{"compound": "(110)-oriented silicon with hydrogen surface termination outside the reaction site", "system": "band of the Si-H stretch of SiH2 bonded to C and Ge (2 modes per cell) at the reacting site after the step SiH3CH3(g) → SiH2CH3* + H* (at two bonded surface atoms (bare Ge and bare Ge)), supercell cross-section 1.3 nm²", "method": "PBEsol", "remark": "the product may have lower forms", "mean length of the stretching bonds [Å]": 1.501}
{"compound": "low-cristobalite SiO2(101) (single-silanol coverage: 4.9 nm⁻²)", "system": "band of the O-H stretch of OH bonded to La and Si (one mode per cell) at the reacting site before the step La-O-H* + HfCl4 → La-O-HfCl3* + HCl (earlier: LaCp3 binds at O-H and loses Cp as CpH, then H2O replaces the grafted group's Cp with OH, releasing CpH (twice)), supercell cross-section 1.6 nm²", "method": "PBEsol", "remark": "other bonds also changed, which the equation doesn't show", "mean length of the stretching bonds [Å]": 0.976}
{"compound": "Ge(100)-(2×1), with one H on each dimer atom", "system": "band of the C-H stretch of CH2 bonded to C and N (the higher in wavenumber of 2 such; one mode per cell) at the reacting site after the step Ge-H* + Hf(NEtMe)4 → Ge-NEtMe* + HfH(NEtMe)3, 1.3 nm² cell", "method": "r2SCAN+rVV10", "remark": "the product may have lower forms", "mean length of the stretching bonds [Å]": 1.099, "Cartesian force constant between the bond's two atoms (along the bond) [eV/Å²]": 27.8}
{"compound": "Si0.5Ge0.5(100), with OH on each dimer's Si and H on its Ge, on alternate sides of the row", "system": "band of the Si-O stretch of OH bonded to Si (mixed with the bend of OH bonded to Si; motion of the slab's own bonds; the higher in wavenumber of 2 such; 2 modes per cell) at the reacting site before the step O-H* + MoO2Cl2 → O-MoO2Cl* + HCl, 1.2 nm² cell", "method": "rev-vdW-DF2", "remark": "one random arrangement of the alloy", "mean length of the stretching bonds [Å]": 1.677}